DFT results

| crystal | space group | functional | in-plane (ab) hole effective mass [mₑ] | hole effective mass along c [mₑ] |
|---|---|---|---|---|
| minrecordite (CaZnC₂O₆) | - | r²SCAN | 2.1 | 6.4 |
| CeNa₂Br₆ | R-3 | r2SCAN+rVV10 | 5.9 | 2.1 |